[HSE06 hybrid DFT] near-interface V_Ge in a SiO2/Si0.5Ge0.5(001) stack (Si0.5Ge0.5 strained to the Si lattice), z = 3.3 Å into Si0.5Ge0.5, with z = 0 at interface 2, site surrounded by 2 Ge and 2 Si nearest neighbours (remark: one site in one model): total spin magnetic moment (q = +1) = 1 μB, minimum Ge–Ge distance across the vacancy (q = +1) = 2.93 Å, largest atomic Hirshfeld spin population, on Si, charge state +1 = 0.58 μB
[HSE06 hybrid DFT] an O vacancy with added N near the interface of Al2O3 on Ga-terminated GaAs(001), 0.1 Å into the amorphous Al2O3 from interface 1, the upper cation-terminated (001) face of GaAs against Al2O3 (remark: one site in one model): total spin magnetic moment (q = 0) = 1 μB, N–Al bond length, the shortest bond of the N atom, in charge state 0 = 1.871 Å, atomic charge of N in the intrinsic atomic orbital basis, charge state 0 = -0.68 e, largest atomic Hirshfeld spin population, on N, charge state 0 = 0.65 μB